Computed values

Formula & Space group & Functional & Average of the 2 shortest interatomic distances from the Cd site [Å] \\
\hline
SnCdO$_2$ & Cm, no. 8 & rev-vdW-DF2 & 2.319 \\